* sodalite-type LaB3C3, H_i defect: the study of a defect in HSE06 (with r2SCAN's lattice and size correction) E_f(H_i⁺, E_F = E_VBM) from HSE06 referenced to H2(g) 2.46 eV
* HgCd2F6 (space group P3112), interstitial H: the study of a defect in HSE06 (with r2SCAN+rVV10's lattice and size correction) E_f(H_i⁺, E_F = E_VBM) from HSE06 referenced to H2(g) -2.49 eV
* In1 Na1 O3 Sr1 (space group C2/m), H_i defect: the study of a defect in HSE06 (with r2SCAN's lattice and size correction) E_f(H_i⁺, E_F = E_VBM) from HSE06 referenced to H2(g) -1.85 eV
* B2 F6 Te1 (space group C2), H_i defect: the study of a defect in HSE06 (with r2SCAN+rVV10's lattice and size correction) E_f(H_i⁺, E_F = E_VBM) from HSE06 referenced to H2(g) 1.07 eV